Computed values

At the r2SCAN level, Sc2Rh3Zn intermetallic (P-3m1) shows a lowest plasma frequency of any direction of 4.40 eV, a highest plasma frequency of any direction of 4.64 eV, a root-mean-square Fermi velocity of 7.15 10⁵ m/s, a resistivity times mean free path of 17.7 10⁻¹⁶ Ω m², a resistivity times mean free path, along the best axis of 17.2 10⁻¹⁶ Ω m² and a resistivity times mean free path, along the worst axis of 18.8 10⁻¹⁶ Ω m².

According to r2SCAN, KAg4Sb2 (potassium silver antimonide) (R-3m) has a lowest plasma frequency of any direction of 0.56 eV, a highest plasma frequency of any direction of 4.55 eV, a root-mean-square Fermi velocity of 7.27 10⁵ m/s, a resistivity times mean free path of 27.4 10⁻¹⁶ Ω m², a resistivity times mean free path, along the best axis of 18.4 10⁻¹⁶ Ω m² and a spin polarisation of the current, negative for the minority spin of 0.0 %.